Computed values

AcCoC2 (Amm2, No. 38) was studied in r2SCAN, where its actinium electric field gradient (V_zz) equals -39.8 ×10²¹ V/m², its (V_xx − V_yy)/V_zz at the Ac site equals 0.04, its cobalt electric field gradient (V_zz) equals 11.4 ×10²¹ V/m², its (V_xx − V_yy)/V_zz at the Co site equals 0.33, its size of the Co NMR quadrupolar coupling C_Q equals 116 MHz and its max. NQR freq. (Co) equals 24.5 MHz.
Within HSE06, C14H20N2O (P-1, No. 2) is found to have a calculated band gap of 5.23 eV.